DFT results

Calculations on RuRh4Al5 (P4/mmm, #123) with DFT (r2SCAN) yield a colour CIELAB (L*) of 74, a colour CIELAB (a*) of 2, a colour CIELAB (b*) of 4 and a colour CIELAB (C*) of 4.